Q: What does r2SCAN with a full core hole give for an O atom (neighbours Ga at 1.91 Å (which has 4 O), Zn at 1.97 Å (4 O), Zn at 2.05 Å (5 O), In at 2.63 Å (6 O); 1.75 Å from the defect) at an O vacancy (charge +2; the missing O was bonded to 1 In, 1 Ga and 1 Zn; nearest metals Ga at 1.7 Å, Zn at 2.4 Å, In at 2.9 Å, Zn at 3.1 Å and In at 3.6 Å) in amorphous InGaZnO4 (cooled at 270 K/ps) (1 eV broadening, energy scale calibrated to ZnO's measured peak) (remark: not checked against measurements; a learned potential made the glass; the structure isn't a minimum in HSE06)?
A: The O K-edge σ_abs at peak 1 of 3 is 0.96 Mb, the peak absorption cross section at the oxygen K edge (2nd peak out of 3) is 0.97 Mb and the absolute height of the 3rd of 3 oxygen K-edge absorption peaks is 0.51 Mb.